Simulation summary

When carbon on the oxygen site with added hydrogen near the interface of a-Al2O3 on a-InGaZnO4 (z = 0.1 Å into amorphous InGaZnO4, with z = 0 at interface 2) is calculated with HSE06 (remark: one site in one model; includes a wider rearrangement of the stack; an unsure charge correction; its depth differs with its charge; the passivant doesn't stay bonded at the defect; not checked against measurements), the reaction energy of passivation with H2 as the atomic reservoir, EF at midgap of amorphous InGaZnO4 (negative if exothermic) is -1.61 eV. We ran HSE06 on r2SCAN geometries on an O atom (bonded to 1 In, 1 Ga and 1 Zn; 3.91 Å from the defect) at interstitial H (charge -1; as a hydroxyl; nearest metals Ga at 2.4 Å, Zn at 2.5 Å, In at 2.6 Å, In at 2.8 Å and In at 2.9 Å) in amorphous In-Ga-Zn-O (In:Ga:Zn = 3:1:1) (remark: such values missed their lab check; a learned potential made the glass; it may ionize in a larger cell; metals trap two of the electrons, and in HSE06 such forms are almost never as stable as charge +1; includes a lasting rearrangement of the glass) and found that its C_Q(¹⁷O) is 5.16 MHz. When a Zn atom (with a share of the trapped electrons; neighbours O at 1.95, 1.95 and 2.03 Å; nearest metal Zn at 2.69 Å; 2.57 Å from the defect) at interstitial H (charge -1; as a hydroxyl; nearest metals Zn at 2.4 Å, Zn at 2.6 Å, Zn at 2.7 Å, Zn at 2.9 Å and Zn at 3.0 Å) in non-crystalline In-Zn oxide of metal composition In:Zn = 1:5 is calculated with HSE06 ΔSCF on r2SCAN geometries (remark: not checked against measurements; a learned potential made the glass; it may ionize in a larger cell; metals trap two of the electrons, and in HSE06 such forms are almost never as stable as charge +1; without the cell's charged background, about 0.2 eV higher per unit of positive charge), the zinc 2p core-level binding energy minus its mean value in the film without defects is -0.42 eV. When interstitial H (charge +1; 8.1 Å into the Si0.75Ge0.25 from the interface; nearest its centre are H at 0.0 Å, Si at 1.6 Å and Ge at 1.7 Å) in a stack of SiO2/Si0.75Ge0.25(001) strained to Si is calculated with PBEsol on HSE06 geometries (remark: atoms' shifts narrowly missed their lab check; one small model of the interface; the alloy is an ordered stand-in), the defect-induced initial-state Si 2p core-level shift for one atom 1.6 Å from the defect center is 0.73 eV, the defect-induced initial-state Ge 2p core-level shift for one atom 1.7 Å from the defect center is 0.89 eV, the defect-induced initial-state Si 2p core-level shift for one atom 2.9 Å from the defect center is 0.30 eV, the defect-induced initial-state Ge 2p core-level shift for one atom 3.0 Å from the defect center is 0.39 eV, the initial-state contribution to the defect-induced Si 2p binding-energy shift ΔEB, averaged over 2 atoms at a distance of 3.1 Å from the defect center is 0.35 eV and the defect-induced initial-state Si 2p core-level shift for one atom 3.2 Å from the defect center is 0.35 eV. When atomic B on the Al/Rh-terminated RhAl(110) surface (1.3 B atoms/nm², most stable site) is calculated with rev-vdW-DF2 (remark: this method missed its lab check on pure metals), the ΔE_B = E(B*) + (3/2) E(H2, gas) − E(*) − E(BH3, gas) is -0.40 eV. We ran r²SCAN on a self-supporting film (orientation (010), thickness 1.7 nm) of hafnium disilicide (HfSi2) in Cmcm (11 atomic layers thick, terminated on each side by Si 2.10 Å above the next Hf plane before relaxation, current in the [001] direction at 300 K) (remark: not checked against measurements) and found that its ballistic conductance per unit width is 11.9 G₀/nm, its area-specific ballistic conductance G_bal/A is 0.544 ×10¹⁵ S/m², its ballistic conductance per unit area normalised by its bulk value is 1.30 and its conductivity normalised by its bulk value at the same constant τ is 1.17. We ran PBEsol on r2SCAN geometries on vacancy-mediated migration of Rh in TiTaN2 in I41/amd (ordered-alloy cell, substitutional defect at N as a complex with a N monovacancy) (remark: not checked against measurements) and found that its solute–vacancy binding energy (positive = attractive) is 0.68 eV. When interstitial Au in zinc-blende indium(III) phosphide in F-43m (q = +1, without phonon-carrier scattering) is calculated with HSE06 (partly with r2SCAN force constants) + T-matrix and Boltzmann transport (remark: the same calculation in r2SCAN missed its lab check on dopants that give free carriers; the defect's scattering is probably a little low; rough, as an atom is too loosely held to be harmonic), the lattice thermal conductivity κL (300 K, 1e17 defects/cm³) is 70.3 W m-1 K-1, the lattice thermal conductivity at room temperature for a defect concentration of 1 × 10¹⁸ cm⁻³ is 61.9 W m-1 K-1, the lattice thermal conductivity κl (300 K, 1e19 defects/cm³) is 38.9 W m-1 K-1 and the kph (300 K, defect conc. 1e20 cm⁻³) is 16.3 W m-1 K-1. When S on O's site next to Sn on Si's site in alpha-quartz SiO2 in P3221 (charge +3, spin 1/2, about C1 symmetry, nucleus: O with 2 Si at 1.61 to 1.62 Å, 2.97 Å from the atom with the most spin) is calculated with HSE06, the isotropic hyperfine parameter a for ¹⁷O is -11.5 MHz, the A_dip(¹⁷O) (A∥ = A_iso + 2A_dip) is -3.73 MHz, the electric quadrupole interaction constant eQV_zz/h of O-17 is -5.37 MHz, the quadrupole asymmetry parameter is 0.13, the net spin within the atom's Voronoi cell is 0.027 electrons and the s-projected spin magnetization within the atom's PAW sphere is 0.001 electrons. When carbon on the oxygen site with added hydrogen near the interface of a-HfO2 on a-In3GaZn2O8 (z = 2.5 Å into amorphous In3GaZn2O8, with z = 0 at interface 1) is calculated with HSE06 (remark: one site in one model; includes a wider rearrangement of the stack; its depth differs with its charge; not checked against measurements), the energy gain on capture of a free H atom (positive if bound) without change of the charge state +2 is 1.78 eV. When interstitial B paired with interstitial C in molybdenum (Mo) in Im-3m (108-site cell, pair separation 2.87 Å, 2 common host neighbours, B with 6 and C with 6 Mo neighbours) is calculated with r²SCAN, the change in relaxation volume upon pair formation is -0.8 Å^3, the largest displacement among the host lattice atoms is 0.46 Å, the Bader charge on B is -0.97 e, the nearest B–Mo separation is 2.00 Å, the Bader charge on C is -1.46 e and the nearest C–Mo separation is 1.97 Å. We ran r2SCAN+rVV10 on one H2 molecule in glassy ZrSiO4 (at one cell's bottleneck, in a ring of 5 Zr, 4 Si and 9 O atoms, centred 2.04 Å from the nearest atom of the undisturbed glass, closest contact H to O 2.17 Å, at the transition state) (remark: a learned potential made the glass) and found that its harmonic wavenumber ν̃ of the highest-frequency guest mode in a rigid glass matrix is 4440 cm^-1, its 2nd highest harmonic frequency of the guest (host atoms fixed) is 880 cm^-1, its 3rd highest harmonic frequency from the guest-only partial Hessian is 660 cm^-1, its 4th highest harmonic normal-mode frequency of the gas species with the glass network fixed is 530 cm^-1 and its 5th highest harmonic normal-mode frequency of the gas species with the glass network fixed is 330 cm^-1. We ran PBEsol on HSE06 geometries on Zn at the Y position in cubic yttrium(III) oxide in Ia-3 (charge +1, spin 1, on the Y site with 6 O at a mean 2.28 Å, about C2 symmetry, nucleus: Y with 6 O at 2.21 to 2.34 Å, 2.34 Å from the atom with the most spin, mean of 2 alike) (remark: a lower, rearranged state exists; the isotropic part lacks core polarization) and found that its A_iso(⁸⁹Y) is 2.34 MHz and its Y-89 axial HFCC b (A∥ = a_iso + 2b) is -0.06 MHz. We ran LDA on polar orthorhombic (Pca21) ZrO2 with Ti on 12.5% of the cation sites ((111) film at 0% biaxial strain, one quasi-random Zr28Ti4O64 cell, uniform polarization reversal with oxygen crossing the cation planes, through Pbcm) (remark: not checked against measurements) and found that its transition-state energy for polarization switching, relative to the initial polar state is 102.9 meV per formula unit, its total energy change on polarization reversal with the dopant configuration frozen is 0.0 meV per formula unit and its half the switched polarization along c is 67.2 μC/cm2. When zirconium oxide (ZrO2) in P21/c (baddeleyite structure, a < b < c, β = 99°, (011)[100] shear, all other stress components relaxed) is calculated with r²SCAN, the separation of the zirconium–oxygen neighbours most extended by the load when sheared to 14% strain is 2.506 Å. When Ce on Zr's site in HfZrO4 in P-1 (an ordered alloy, with the pure elements as reservoirs) is calculated with HSE06 (remark: a hybrid suits this metal reservoir poorly; not checked against measurements), the defect formation energy at mid-gap is 0.42 eV, the ground-state defect charge for EF − EV = Eg/2 is 0.00 e, the formation energy in the 0 charge state with the Fermi level at the valence band maximum is 0.42 eV and the formation energy in the -1 charge state with the Fermi level at the valence band maximum is 4.00 eV. We ran G0W0@ωB97X-D3(BJ)//ωB97X-D3(BJ) on gaseous AcOnBu (name: butyl acetate) and found that its binding energy of occupied level 7 counted down from the HOMO, degenerate levels counted once is 13.4 eV, its binding energy of occupied level 8 counted down from the HOMO, degenerate levels counted once is 13.9 eV, its binding energy of occupied level 9 counted down from the HOMO, degenerate levels counted once is 14.6 eV, its binding energy of occupied level 10 counted down from the HOMO, degenerate levels counted once is 14.9 eV, its binding energy of occupied level 11 counted down from the HOMO, degenerate levels counted once is 15.3 eV and its binding energy of occupied level 12 counted down from the HOMO, degenerate levels counted once is 16.0 eV. We ran r2SCAN-D4/SMD//B3LYP-D4 on Si-C bond rupture in the SiF3-C6H5 model cluster by OH⁻(aq), representing a pristine or plasma-processed low-k film (3 extra explicit H2O, [etchant] = 1 M, associative pathway) (remark: this method missed its lab check) and found that its Gibbs free energy barrier at 25 °C (largest rise from the reactants or any preceding minimum) is 113.4 kJ/mol and its log10 of the pseudo-first-order Eyring rate constant per bond in s⁻¹ at 25 °C and 1 mol/L etchant is -7.1. When a complex of Si at the As position and a Ga-on-As antisite in cubic gallium(III) arsenide (lowest-energy configuration for each charge state) is calculated with HSE06 (remark: the spin is unsure), the E(0/-1) - E_VBM is 0.34 eV, the shift per unit pressure of the (0/-1) defect level measured from the valence band edge, ET − EV is -5 meV/GPa and the pressure coefficient of the (0/-1) transition level relative to the conduction band, as depth below the CBM is 122 meV/GPa. We ran RPBE on an isolated W adatom on W(110) with 0.25 ML of Zr substituted into the surface layer (remark: not checked against measurements; the added element's arrangement is assumed) and found that its adatom migration barrier for hopping in the most favorable direction is 2.352 eV. We ran r²SCAN on the V_Al–Br complex in platinum dialuminide (PtAl2) in Fm-3m (Br coordinated by 4 Pt and 6 Al, vacancy formation energy included, Br referenced to Br2 gas and removed Al to elemental Al) (remark: not checked against measurements) and found that its solution energy E_sol excluding zero-point energy is 2.57 eV and its E_sol (with ZPE) is 2.58 eV. We ran LDA on layered hexagonal (held flat) ZnO with Ca on 25% of the cation sites (clamped to the wurtzite phase's (0001) plane at 0% biaxial strain, one quasi-random Zn36Ca12O48 cell) (remark: not checked against measurements) and found that its lattice constant a is 3.324 Å and its unit-cell parameter c is 4.756 Å. When a wurtzite-type Al0.67Sc0.33N(0001) capacitor with Ti-terminated TiN(111) electrodes at zero bias (8 cation planes thick, ordered alloy with zigzag chains of the rarer cation, rock-salt TiN strained to fit the film, single domain, with 1/3 O added for each outermost cation at its top interface, polarized away from the top interface) is calculated with spin-polarized r2SCAN+rVV10 on geometries relaxed without spin (remark: not checked against measurements; the electrode is strained by up to 5.6%; an interface reacted; includes any change in the interface's reconstruction), the uncorrected oxygen incorporation energy at the stoichiometric interface with respect to O2 at 0 K is -4.51 eV per O added. When the reaction CH3OH* → CH3* + OH* on Ir(111) precovered with 3.1 acac per nm² (1.61 nm² cell, acac: acetylacetonate) is calculated with rev-vdW-DF2 (remark: this method missed its lab check on clean surfaces' barriers; the layer has a lower arrangement that the search missed; the search may have missed a lower arrangement of the layer; only an estimate, as no saddle converged), the forward barrier Ea,fwd, referenced to the adsorbed reactant is 1.50 eV and the saddle-point energy with respect to the gaseous reactant is 1.06 eV. We ran HSE06 on Hf at the Mg position in magnesia (MgO) in Fm-3m (defect charge +1, spin magnetic moment 1 μB) and found that its d_Hf–O (2 nearest O) is 2.08 Å, its Hf–O bond-stretching force constant (2 nearest O neighbours) is 7.0 eV/Å², its interatomic distance r(Hf–O) to the 3rd through 6th closest O atoms is 2.16 Å and its Hf–O stretching force constant for the 3rd to 6th nearest O atoms is 7.1 eV/Å². When a cell of 16 BaO formula units in the NaCl structure with 1 Ca substituting for Ba (unstressed R3m structure, pseudo-cubic axes ordered a ≤ b ≤ c) is calculated with r2SCAN+rVV10 (remark: not checked against measurements), the a is 5.482 Å, the b-axis lattice constant is 5.482 Å, the c-axis length is 5.482 Å and the V per formula unit is 41.19 Å^3. When thermal ALD of ruthenium on Ru(10-11) with bis(ethylcyclopentadienyl)ruthenium as the precursor and N2H4 as the co-reactant (doses: 10 Pa for 2 s then 100 Pa for 10 s, with 5 s purges) is calculated with a mean-field microkinetic model on optB88-vdW//rev-vdW-DF2 (worse than guessing on published processes) (remark: this model missed its lab check; the model has no sink for the precursor's carbon, so any that stays limits growth; self-limited growth), the net growth per cycle (GPC) of Ru at 400 °C is 0.16 atoms/nm². We ran r2SCAN+rVV10 on a single W adatom on Cu(111) with Mg in a quarter of its top layer (remark: this method missed its lab check on metal adatoms; functionals disagree on its spin; the added element's arrangement is assumed) and found that its E_ads (vs. isolated atom, negative = bound) is -3.625 eV. When the reaction Al(CH3)2Cl* → Al(CH3)2* + Cl* on Al/Ni-terminated NiAl(110) precovered with 3.0 (EtCp) per nm² (1.64 nm² cell) is calculated with RPBE//rev-vdW-DF2 (remark: getting through the layer probably has a higher barrier; it binds differently on the clean surface; the clean surface's cell may differ in width), the change in transition-state energy from the clean surface, with both energies relative to the gas is 1.43 eV. We ran r²SCAN on an extra Mo atom in amorphous SrTiO3 (charge 0, mean over cells) (remark: not checked against measurements; a learned potential made the glass; an electronic state is unsure; a saddle is unconfirmed) and found that its Em for migration 10 Å away from the lowest-energy site is 3.87 eV. We ran rev-vdW-DF2//r2SCAN+rVV10 on the reaction O-H* + FeCp2 → O-Fe(C5H5)* + CpH (first ligand exchange) on hydroxylated monoclinic HfO2(-111) with 2.3 terminal and 2.3 bridging OH/nm² (1.31 nm² surface cell) (remark: not checked against measurements; the path was followed in a higher electronic state) and found that its E(adsorbed products) − E(separated reactants), before desorption is 1.23 eV and its desorption energy of the volatile product is 0.49 eV. We ran PBEsol ΔSCF on r2SCAN+rVV10 geometries on a surface N atom (bonded to 2 Si, and to Si of the adsorbate; 0.2 Å below the adsorbate-free surface's top heavy atom; N-Si 1.76 Å, N-adsorbate Si 1.70 Å) beside reacted Si2H6 (split into SiH2 (on N and Si), H (on Si) and SiH3 (on N and Si)) on clean β-Si3N4(0001) surface (θ = 0.67 nm⁻²) (remark: its lab check passed, but had no case like this; the surface is metastable, as it has a lower form; other products may be lower) and found that its N 1s core-level binding energy (CLBE, from the surface's pre-adsorption vacuum level, aligned to one measured peak) is 403.68 eV and its ΔBE(N 1s) vs. the substrate peak is 0.87 eV.